Computed values

With PET-MAD-S 1.6 (machine-learned potential), we obtain for CuInSiSe$_{4}$ (I$\bar{4}$) a bulk elastic modulus of 38 GPa.
Calculations on BaSnV$_{2}$O$_{8}$ (P$\bar{3}$m1) with PET-OMat-S (machine-learned potential) yield a bulk elastic modulus of 63 GPa.
With GGA-PBEsol, we obtain for IrNiSn4 (R-3m) a bulk elastic modulus of 109 GPa.
With PET-OMAD-S (machine-learned potential), we obtain for Cu$_{2}$TiS$_{3}$ (C2/m) a bulk elastic modulus of 64 GPa.